Simulation summary

Within PET-OMat-S (machine-learned potential), Sn2Cd3S2Se3 in R3m (remark: without LO-TO splitting) is found to have a highest zone-center phonon of 208 cm-1.
Within vdW-DF-C09, AgIn3As2S2 in P-4m2 is found to have a lowest optical phonon at the zone centre (negative if imaginary) of 33.43 cm⁻¹.
Within SOGGA11, Cu$_{3}$V in Fm$\bar{3}$m, cubic is found to have a density of states within about 0.2 eV of the Fermi level of 0.647 states/eV per atom and a mean Fermi velocity of 2.500 10⁵ m/s.
Within DFT-HSE06, Hf$_{4}$N$_{8}$SnZr in Amm2, orthorhombic (uniaxially strained by +1.2% along [010]) is found to have a calculated band gap of 1.03 eV.